Simulation summary

transition-state theory on rev-vdW-DF2//r2SCAN+rVV10 predicts that the reaction O-[C3H9Si]* + HfCl4 → O-HfCl3* + [C3H9Si]Cl at a full inhibitor layer of (dimethylamino)trimethylsilane (bound by SiMe3(NMe2) + H* → SiC3H9* + C2H7N; 2.7 per nm²), less one molecule per cell, on amorphous WO$_{3}$ slab with a surface OH density of 4.1 per nm², modeling the native oxide on tungsten (lateral cell area 1.46 nm², under 10 Pa of gas) (remark: not checked against measurements; one patch of a glass that a learned potential made; with estimated vibrations) has a lg(k/s⁻¹) for the reaction starting from the adsorbed state, 250 °C of -6.5.
PBEsol on r2SCAN geometries gives molybdenum on an iridium site at an antiphase domain boundary lying on (110) in cubic IrAl (Pm$\bar{3}$m, No. 221) (fault vector 1/2[1$\bar{1}$1], slid laterally off the ideal configuration) (remark: not checked against measurements; the reference site may not be converged; the guest's magnetic state differs between sites) an E$_{seg}$ at the site nearest the fault plane, negative for binding of 0.484 eV.
LAK on r2SCAN geometries gives a Ga atom (neighbours O at 1.82, 1.86, 1.88 and 1.88 Å; nearest metal Ga at 2.82 Å; 4.3 Å from the defect) at an O vacancy (charge +1; the missing O was bonded to 1 In and 3 Ga; nearest metals Ga at 1.8 Å, Ga at 2.1 Å, Ga at 2.5 Å, In at 2.5 Å and Ga at 3.2 Å) in amorphous In-Ga-Zn oxide (In:Ga:Zn = 1:4:1) (remark: a learned potential made the glass; this form is never the stable one in HSE06) a l = 0 component of the spin population in the atom's PAW augmentation sphere of 0.001 electrons, a p-electron spin moment of the atom within its PAW sphere of 0.001 electrons and a n$_{d}$↑ − n$_{d}$↓ in the atom's PAW sphere of 0.001 electrons.
CCSD(T)//ωB97X-D3(BJ) gives F⁺ fragment ion production via e⁻ + C$_{2}$F$_{5}$ → CF$_{3}$CF + F⁺ + 2e⁻ in the gas phase (parent molecule: pentafluoroethyl radical) (remark: not checked against measurements) a thermochemical threshold at 0 K of 22.02 eV.
transition-state theory on HSE06-D3(BJ)//r2SCAN+rVV10 gives the etch step *NH + HBr(g) → Br (on 1 Si) + *NH-H (HBr splitting its H-Br bond; once the site has reacted with 1 HBr) on unpassivated β-Si$_{3}$N$_{4}$ (0001) surface (cell area 1.50 nm²) (remark: not checked against measurements; the surface is metastable, as it has a lower form) a log10 of the rate constant in s⁻¹ for passage from the adsorbed state through the TS at 25 °C of 11.7.
scalar-relativistic r2SCAN predicts that an isolated pair of neutral Li and Ar atoms (lowest electronic state found, positive if the Ar end is positive) has an electric dipole moment μ(r = 0.05 Å) of 1.26 D, an electric dipole moment μ(r = 0.07 Å) of 1.89 D, an electric dipole moment μ(r = 0.1 Å) of 2.20 D, an electric dipole moment μ(r = 0.125 Å) of 2.18 D, an electric dipole moment μ(r = 0.15 Å) of 2.38 D and an electric dipole moment μ(r = 0.2 Å) of 2.59 D.
rev-vdW-DF2 gives C/HfSi(210) (adatom, Si-terminated surface, b < c < a) (remark: the surface itself rearranges) a Bader charge on the adsorbate (net) of -2.25 e, an adsorption-induced work function change at a coverage of one adsorbate per 1.07 nm² of -0.01 eV and a highest harmonic wavenumber of the adsorbate of 830 cm⁻¹.
DFT (r2SCAN) predicts that a Zn atom (bonded to 4 O; 3.04 Å from the defect) at an O vacancy holding one H (charge +1; as H on metal; the missing O was bonded to 1 Ga and 3 Zn; nearest metals Ga at 1.8 Å, Zn at 1.9 Å, Zn at 2.4 Å, Zn at 3.0 Å and Zn at 3.2 Å) in amorphous Ga-Zn mixed oxide with a molar Ga-to-Zn ratio of 1:2 (remark: such values missed their lab check; a learned potential made the glass) has a C_Q (e²qQ/h) of ⁶⁷Zn of -26.7 MHz and an asymmetry η$_{Q}$ of the quadrupole coupling tensor of 0.67.
DFT (r2SCAN) predicts that hexagonal TaN (P$\bar{6}$m2, No. 187) (WC prototype, isotropic in-plane tensile strain in (11$\bar{2}$0), out-of-plane dimension relaxed) has a length of the most stretched Ta–N bond at 10% biaxial strain of 2.530 angstrom, a length of the most stretched Ta–N bond at 12% biaxial strain of 2.630 angstrom, a length of the most stretched Ta–N bond at 14% biaxial strain of 2.745 angstrom and a length of the most stretched Ta–N bond at 16% biaxial strain of 3.236 angstrom.
HSE06 on r2SCAN+rVV10 geometries predicts that sphalerite-structure GaN:(Ca,Ti) with 25 at.% Ca and 25 at.% Ti relative to all cations (stress-free, Ga$_{24}$Ca$_{12}$Ti$_{12}$N$_{48}$ SQS supercell, one configuration) (remark: not checked against measurements) has a ΔE$_{v}$ relative to wurtzite (anion alignment) of 0.24 eV and a conduction band minimum relative to that of the wurtzite phase, anion-aligned of -0.36 eV.
ωB97M-V/C-PCM//B3LYP-D4 gives the aqueous cleavage of the Si-Ge bond of Si(GeH3)F2-GeH3 (a cluster model of SiGe) by F⁻ (3 further explicit waters, etchant at 1 mol/L, associative path) (remark: this method missed its lab check) a free energy of the pre-reaction complex with respect to the isolated reactants at 25 °C of 29.6 kJ/mol, a Gibbs free energy of the first intermediate (adduct) relative to the separated reactants at 25 °C of -16.3 kJ/mol, a ΔG(isolated reactants → transition state 2) for cleavage of the Si–Ge bond at 25 °C of 24.3 kJ/mol, a Gibbs free energy of the second intermediate (bond cleaved, new group on the central atom) relative to the separated reactants at 25 °C of 10.3 kJ/mol, a Gibbs free energy change ΔG from the free reactants to the 3rd intermediate (bond broken, central atom bearing a new group) at 25 °C of 2.7 kJ/mol and a ΔG$_{TS4}$ relative to the sum of the isolated reactants (transfer of 2 H, T = 25 °C) of 4.6 kJ/mol.
r2SCAN on r2SCAN+rVV10 geometries gives a W atom (in Cl2OW; bonded to O and 2 Cl, and to Si of the surface) of reacted WOCl4 (split into Cl2OW (on Si) and 2 × Cl (on Si)) on clean Si(100)-p(2×2) with buckled dimers (coverage 0.85 × 10¹⁴ cm⁻²) (remark: other products may be lower) a W Bader charge (ground state) of 1.30 e.
PBE0-D3(BJ)//ωB97X-D3(BJ) predicts that the Al(SiCl$_{3}$)Cl + Cl⁻ channel of DEA to gaseous Al(SiCl$_{3}$)Cl$_{2}$ (remark: not checked against measurements) has a thermochemical threshold at 0 K of 1.28 eV.
DFT (r2SCAN) predicts that an O atom (bonded to 2 In, 1 Ga and 1 Zn; 3.40 Å from the defect) at interstitial H (charge -1; as a hydroxyl; nearest metals Zn at 2.5 Å, In at 2.6 Å, Zn at 2.6 Å, Zn at 2.9 Å and Zn at 3.0 Å) in amorphous In-Ga-Zn oxide (In:Ga:Zn = 1:1:2) (remark: not checked against measurements; a learned potential made the glass; it may ionize in a larger cell; metals trap two of the electrons, and in HSE06 such forms are almost never as stable as charge +1; includes a lasting rearrangement of the glass; without the cell's charged background, about 0.2 eV higher per unit of positive charge; with the core hole its sign may differ) has an initial-state O 1s core-level binding energy shift relative to the O average in the defect-free film of -0.45 eV and an initial-state oxygen 1s core-electron binding energy minus that of the same atom without the defect of 0.15 eV.
ωB97X-D3(BJ) gives gaseous MoF4Cl⁺ (singlet, cation of: chlorotetrafluoromolybdenum) a distance between the central Mo atom and a coordinating F atom of 1.781 angstrom, a r(Mo-Cl) of 2.119 angstrom, a Cl-Mo-F bond angle (min.) of 106 deg, a maximum Cl-Mo-F angle of 107 deg, a smallest F–Mo–F bond angle of 85 deg and a θ$_{max}$(F–Mo–F) of 148 deg.
LAK on r2SCAN geometries gives an O atom (of a hydroxyl; neighbours Zn at 2.01 Å (which has 4 O), Zn at 2.12 Å (4 O), In at 2.34 Å (5 O); H at 0.972 Å; 0.97 Å from the defect) at interstitial H (charge -1; as a hydroxyl; nearest metals Zn at 2.4 Å, Zn at 2.6 Å, In at 2.7 Å, In at 2.7 Å and Zn at 2.8 Å) in amorphous In-Ga-Zn oxide (In:Ga:Zn = 2:1:3) (remark: such values missed their lab check; a learned potential made the glass; it may ionize in a larger cell; metals trap two of the electrons, and in HSE06 such forms are almost never as stable as charge +1; includes a lasting rearrangement of the glass) a C_Q(¹⁷O) of -5.90 MHz and an asymmetry η$_{Q}$ of the quadrupole coupling tensor of 0.34.
scalar-relativistic PBE0 predicts that a two-atom system of uncharged H and F in free space (lowest-energy state found, with respect to the isolated atoms) (remark: not checked against measurements) has an interatomic potential at 0.6 Å of 1.696 eV, an interatomic potential at 0.7 Å of -3.315 eV and an interatomic potential at 0.8 Å of -5.344 eV.
r2SCAN molecular dynamics predicts that a recoiling Ge atom in SiGe (F-43m) (bonded to 4 Si, 144-atom cell at 0 K, kicked about 3° off [100], 52° from pointing at a bonded neighbour, on a line that passes 1.8 Å from the Si atom 4.2 Å ahead, one trajectory after a recoil of 17.2 eV) has a potential energy relative to the perfect crystal at 6.34 fs of 1.06 eV, a potential energy relative to the perfect crystal at 8.06 fs of 1.61 eV, a potential energy relative to the perfect crystal at 11.6 fs of 2.79 eV, a potential energy relative to the perfect crystal at 19.22 fs of 4.53 eV, a potential energy relative to the perfect crystal at 27.61 fs of 5.59 eV and a potential energy relative to the perfect crystal at 38.94 fs of 6.97 eV.
rev-vdW-DF2//r2SCAN+rVV10 gives the reaction [C6H6N]* + MoCl5 → Cl* + [C6H6N]MoCl4 at a full inhibitor layer of aniline (bound by aniline + OH* → C6H6N* + H2O; 4.2 per nm²) on amorphous HfO$_{2}$ film surface with an areal OH density of 6.7/nm² (surface cell area 1.19 nm²) (remark: not checked against measurements; one patch of a glass that a learned potential made; the separated products may be too high) an energy of the separated products relative to the separated reactants of -0.97 eV.
HSE06 on r2SCAN geometries gives a Zn atom (bonded to 3 O; to 4 O without the defect; 2.77 Å from the defect) at an O vacancy (charge +2; the missing O was bonded to 2 Ga and 2 Zn; nearest metals Ga at 1.8 Å, Ga at 2.4 Å, Zn at 2.5 Å, Zn at 2.8 Å and Zn at 2.8 Å) in amorphous Ga-Zn mixed oxide with a molar Ga-to-Zn ratio of 1:1 (remark: such values missed their lab check; a learned potential made the glass; includes a lasting rearrangement of the glass) a C_Q (e²qQ/h) of ⁶⁷Zn of 53.0 MHz.
HSE06//r2SCAN+rVV10 predicts that the removal of one surface atom as ZnF2(g) on HF-treated amorphous InGaZnO$_{4}$ (bare before treatment, 7.7 HF/nm² adsorbed) (1.16 nm² supercell) (remark: not checked against measurements; a rebuilt layer, which a real surface needn't reach; an upper bound; one patch of a glass that a learned potential made) has a minimum removal energy over the sites sampled, any ligands coming from the surface of 3.11 eV.
transition-state theory on r2SCAN+rVV10 gives the reaction Ru(PhEt)(Et-chd) → Ru(PhEt)* + Et-chd* (Ru(PhEt)(Et-chd) = (1-ethyl-1,4-cyclohexadiene)(ethylbenzene)ruthenium) at a full inhibitor layer of 3-hexyne (bound by hexyne → C6H9* + ½ H2; 2.8 per nm²), less one molecule per cell, on clean (100) surface of TiN (lateral cell area 1.78 nm², under 10 Pa of gas) (remark: not checked against measurements; a by-product's leaving isn't counted; a spectator ligand has slipped on or left its metal; from a constrained structure, not a true saddle; with estimated vibrations) a log10 of the site-normalized net reaction rate in s⁻¹ at 150 °C, with competing channels neglected of -16.1, a log10 of the site-normalized net reaction rate in s⁻¹ at 250 °C, with competing channels neglected of -13.3 and a log10 of the site-normalized net reaction rate in s⁻¹ at 350 °C, with competing channels neglected of -11.3.
hybrid DFT (HSE06) gives a substitutional nitrogen impurity (N_O) in an amorphous oxide of In and Ga in the atomic ratio 2:1 (oxygen position formerly bound to four indium atoms at 2.12, 2.15, 2.24 and 2.26 Å, Fermi level at the bottom of the conduction band, relative to half a molecule each of N$_{2}$ and O$_{2}$) (remark: a learned potential made the glass; not checked against measurements, and a related check on crystals missed; a single hole may be bound too weakly; one site in one model) a charged-state formation energy (q = 0) of 4.42 eV.
transition-state theory on PBEsol with r2SCAN+rVV10's prefactor gives the Mo monomer on a monolayer of Pd strained pseudomorphically to Ru(0001) (remark: not checked against measurements; functionals disagree on its spin; the added element's arrangement is assumed; only a scale, as the barrier is under 3 kT) a rate constant k$_{hop}$(250 °C) per path, easiest direction of 7e+10 s⁻¹ and a rate constant k$_{hop}$(400 °C) per path, easiest direction of 1.3e+11 s⁻¹.
PBE0-D3(BJ) predicts that the gas-phase reaction Sc(acac)3 → Sc(acac)2 + acac (acac: acetylacetonate) (remark: not checked against measurements) has a reaction enthalpy Δ$_{r}$H at T = 298 K of 434.7 kJ/mol and a reaction entropy ΔS at T = 298 K and p = 1 bar of 199 J/(mol K).
CCSD(T)//ωB97X-D3(BJ) gives ion-pair production in the gas phase (e + BF(NH$_{2}$) → BF⁺ + NH$_{2}$⁻ + e) (remark: not checked against measurements) a thermochemical threshold at 0 K of 13.61 eV.
HSE06 on r2SCAN geometries gives an O atom (bonded to 2 In and 1 Ga at 1.82 to 2.16 Å) in a-InGaZnO (In:Ga:Zn = 3:1:2) (defect-free, melt-quenched sample 1) (remark: such values missed their lab check; a learned potential made the glass) a C_Q(¹⁷O) of 4.58 MHz.
r2SCAN+rVV10 predicts that ZnO in the wurtzite structure ((0001) growth plane, +2% biaxial strain) (remark: this method missed its lab check) has an electronic dielectric constant in the basal plane of 4.44 and an ion-clamped dielectric constant parallel to c of 4.41.
rev-vdW-DF2//r2SCAN+rVV10 gives the removal of one surface atom as H2O(g) on hydroxylated α-cristobalite SiO$_{2}$(101) with 4.9 single silanols per nm², after adsorption of 4.9 HF per nm² (1.63 nm² supercell) (remark: not checked against measurements; an upper bound) a minimum removal energy over the sites sampled, any ligands coming from the surface of 0.63 eV.
harmonic transition-state theory on optB88-vdW//rev-vdW-DF2 predicts that SiI$_{3}$CH$_{2}$CHCH$_{2}$* -> SiI$_{2}$CH$_{2}$CHCH$_{2}$* + I* on RhSi(011) with the MnP structure, Si-terminated, in the b < a < c setting (remark: the same calculation in rev-vdW-DF2 missed its lab check on barriers) has a log10 k$_{fwd}$ (s⁻¹) at 200 °C of 3.3, a log10 k$_{fwd}$ (s⁻¹) at 300 °C of 4.9, a log10 k$_{fwd}$ (s⁻¹) at 400 °C of 6.1, a log10 of the reverse rate coefficient in s⁻¹ per surface site at 300 °C, for unit coverages of the reacting species of -8.0 and a log10 of the reactive sticking coefficient at 300 °C of -1.5.
r2SCAN+rVV10//rev-vdW-DF2 gives H loss from SiH$_{2}$OC(CH$_{3}$)(CHC(CH$_{3}$)(O))* to form SiHOC(CH$_{3}$)(CHC(CH$_{3}$)(O))* + H* on IrSi(011) (Si-terminated, axis convention b < a < c) (remark: not checked against measurements) an energy change of the surface reaction, each species adsorbed on its own of -0.33 eV.
harmonic transition-state theory on RPBE//rev-vdW-DF2 predicts that the reaction CH2CHCHC* → CHCHCHC* + H* on Si-terminated ZrSi2(021) (axes c < a < b) has a log10 k$_{fwd}$ (s⁻¹) at 200 °C of 1.6, a log10 k$_{fwd}$ (s⁻¹) at 300 °C of 3.5, a log10 k$_{fwd}$ (s⁻¹) at 400 °C of 4.9 and a log10 of the reverse rate coefficient in s⁻¹ per surface site at 300 °C, for unit coverages of the reacting species of 5.3.